DFT results

[PBE] Y3TaO7 (Cmcm, #63): longest center-to-vertex distance in the Y coordination polyhedron = 2.627 Å
[PBE] Y2Fe5Ni5 (Amm2, #38), +2% biaxial strain in the (001) plane: longest center-to-vertex distance in the Y coordination polyhedron = 3.241 Å, ε_⊥ (normal to the (001) plane) = -1.810 %
[r²SCAN] YNbCoAu (Amm2), +0.75% uniaxial strain along [001]: longest center-to-vertex distance in the Y coordination polyhedron = 2.838 Å, mean transverse strain ε_trans = -0.241 %
[r²SCAN] YSc3AlN5 (Imm2, #44): longest center-to-vertex distance in the Y coordination polyhedron = 2.381 Å
[PBE] YInGa4N6 (Cm), +3.6% biaxial strain in the (010) plane: longest center-to-vertex distance in the Y coordination polyhedron = 2.342 Å, ε_⊥ (normal to the (010) plane) = -2.567 %
[PBE] YGaSc2Al2N6 (C2, #5), at 2 GPa: longest center-to-vertex distance in the Y coordination polyhedron = 2.356 Å, ΔV/V_0 = -1.242 %
[PBEsol] YInGa4Al2N8 (Pm), -2.4% uniaxial strain along [100]: longest center-to-vertex distance in the Y coordination polyhedron = 2.224 Å, mean transverse strain ε_trans = 0.716 %
[PBE] Y3Sc4N7 (C2/m, #12), -3.6% biaxial strain in the (001) plane: longest center-to-vertex distance in the Y coordination polyhedron = 2.430 Å, ε_⊥ (normal to the (001) plane) = 2.114 %
[r²SCAN] YAl3O6 (C2/m), -1.2% biaxial strain in the (001) plane: longest center-to-vertex distance in the Y coordination polyhedron = 2.349 Å, ε_⊥ (normal to the (001) plane) = 0.833 %
[PBEsol] Tl2Y2S3O (Pm, #6), +1% biaxial strain in the (001) plane: longest center-to-vertex distance in the Y coordination polyhedron = 2.249 Å, ε_⊥ (normal to the (001) plane) = -0.784 %
[PBEsol] FeB-type YNi (Pnma, #62), +0.8% biaxial strain in the (001) plane: longest center-to-vertex distance in the Y coordination polyhedron = 2.906 Å, ε_⊥ (normal to the (001) plane) = -0.953 %
[PBE] YScGa4N6 (Cm, #8), +2.4% biaxial strain in the (001) plane: longest center-to-vertex distance in the Y coordination polyhedron = 2.388 Å, ε_⊥ (normal to the (001) plane) = -2.263 %
[PBEsol] YSc7N8 (P2/m, #10), -4.5% biaxial strain in the (001) plane: longest center-to-vertex distance in the Y coordination polyhedron = 2.285 Å, ε_⊥ (normal to the (001) plane) = 2.151 %
[PBEsol] RbYOTe (Pmm2, #25), -0.75% biaxial strain in the (001) plane: longest center-to-vertex distance in the Y coordination polyhedron = 2.135 Å, ε_⊥ (normal to the (001) plane) = 1.045 %
[PBEsol] yttrium niobate (P2/c, #13), +0.8% biaxial strain in the (001) plane: longest center-to-vertex distance in the Y coordination polyhedron = 2.458 Å, ε_⊥ (normal to the (001) plane) = -0.582 %
[PBEsol] BaY2MnO5 (Immm, #71): longest center-to-vertex distance in the Y coordination polyhedron = 2.415 Å
[PBEsol] ordered YTa0.5Nb0.5O4 (C2, #5), -1.2% biaxial strain in the (010) plane: longest center-to-vertex distance in the Y coordination polyhedron = 2.437 Å, ε_⊥ (normal to the (010) plane) = 0.964 %
[PBE] YGaAl4N6 (Cm, #8), +1% biaxial strain in the (001) plane: longest center-to-vertex distance in the Y coordination polyhedron = 2.317 Å, ε_⊥ (normal to the (001) plane) = -0.724 %
[PBEsol] YScTa2O8 (P2), -0.8% uniaxial strain along [010]: longest center-to-vertex distance in the Y coordination polyhedron = 2.328 Å, mean transverse strain ε_trans = 0.158 %
[PBEsol] Y2Sc3N5 (C2/m, #12), +0.75% biaxial strain in the (001) plane: longest center-to-vertex distance in the Y coordination polyhedron = 2.401 Å, ε_⊥ (normal to the (001) plane) = -0.370 %
[PBEsol] M'-type yttrium tantalate, -2% uniaxial strain along [001]: longest center-to-vertex distance in the Y coordination polyhedron = 2.516 Å, mean transverse strain ε_trans = 0.660 %
[PBEsol] Y3ScSi6N8O6 (Cm), +0.5% uniaxial strain along [100]: longest center-to-vertex distance in the Y coordination polyhedron = 2.914 Å, mean transverse strain ε_trans = -0.114 %
[r²SCAN] Y3GeN3O2 (Fmm2): longest center-to-vertex distance in the Y coordination polyhedron = 2.774 Å
[PBEsol] YGa2AlN4 (Pm, #6), +1.6% biaxial strain in the (001) plane: longest center-to-vertex distance in the Y coordination polyhedron = 2.291 Å, ε_⊥ (normal to the (001) plane) = -1.371 %
[r²SCAN] YSc2InN4 (P2/m), +2.4% biaxial strain in the (001) plane: longest center-to-vertex distance in the Y coordination polyhedron = 2.411 Å, ε_⊥ (normal to the (001) plane) = -1.120 %
[PBEsol] LuYIn4Ga2 (Pmm2), +3% biaxial strain in the (001) plane: longest center-to-vertex distance in the Y coordination polyhedron = 3.212 Å, ε_⊥ (normal to the (001) plane) = -2.287 %
[PBEsol] YSc2In2N5 (Cm, #8), +1% biaxial strain in the (001) plane: longest center-to-vertex distance in the Y coordination polyhedron = 2.396 Å, ε_⊥ (normal to the (001) plane) = -0.739 %
[PBE] YScAlN3 (C2/m), -1.2% uniaxial strain along [001]: longest center-to-vertex distance in the Y coordination polyhedron = 2.424 Å, mean transverse strain ε_trans = 0.449 %
[PBEsol] yttrium orthoaluminate (Imma, #74), -0.75% uniaxial strain along [001]: longest center-to-vertex distance in the Y coordination polyhedron = 2.322 Å, mean transverse strain ε_trans = 0.220 %
[PBEsol] YInGa2N4 (Pmmm), at 15 GPa: longest center-to-vertex distance in the Y coordination polyhedron = 2.244 Å, ΔV/V_0 = -6.847 %
[PBEsol] Y6NiI10 (P-1), -0.75% uniaxial strain along [001]: longest center-to-vertex distance in the Y coordination polyhedron = 2.645 Å, mean transverse strain ε_trans = 0.111 %
[r²SCAN] La3YO6 (Pm, #6), -0.5% biaxial strain in the (001) plane: longest center-to-vertex distance in the Y coordination polyhedron = 2.250 Å, ε_⊥ (normal to the (001) plane) = 0.617 %